First-principles data

compound; symmetry; system; method; remark; result
arsenic triselenide; C2/m; Ru_As, 4i Wyckoff site, 6 Se neighbours, mean distance 2.68 Å; HSE06; this charge state isn't settled; "dNN(Ru–Se) at q = +2 2.40 angstrom; displacement of Ru from the lattice site in charge state +2 0.09 angstrom; dNN(Ru–Se) at q = +1 2.47 angstrom; displacement of Ru from the lattice site in charge state +1 0.16 angstrom; dNN(Ru–Se) at q = 0 2.49 angstrom; displacement of Ru from the lattice site in charge state 0 0.19 angstrom"
Ru on Pt's site in free-standing monolayer 1T-PtSe2; -; -; HSE06; such sites, shapes and spins missed their lab check; "minimum Ru–Se distance for defect charge -1 2.51 angstrom; Bader charge of Ru for the defect in charge state -1 0.59 e; total magnetic moment (spin only) in charge state -2 0.0 Bohr magnetons; minimum Ru–Se distance for defect charge -2 2.49 angstrom; Bader charge of Ru for the defect in charge state -2 0.41 e"
α-GeSe; Pnma; Ru on Ge's site; DD-RSH-CAM; -; "dNN(Ru–Se) at q = 0 2.49 angstrom; displacement of Ru from the lattice site in charge state 0 1.00 angstrom; dNN(Ru–Ge) at q = -1 2.48 angstrom; displacement of Ru from the lattice site in charge state -1 1.02 angstrom; dNN(Ru–Ge) at q = -2 2.41 angstrom; displacement of Ru from the lattice site in charge state -2 1.05 angstrom"
2H-tungsten diselenide; -; Ru_W; DD-RSH-CAM; -; "dNN(Ru–Se) at q = +1 2.45 angstrom; displacement of Ru from the lattice site in charge state +1 0.16 angstrom; dNN(Ru–Se) at q = 0 2.42 angstrom; displacement of Ru from the lattice site in charge state 0 0.30 angstrom; dNN(Ru–Se) at q = -1 2.43 angstrom; displacement of Ru from the lattice site in charge state -1 0.30 angstrom"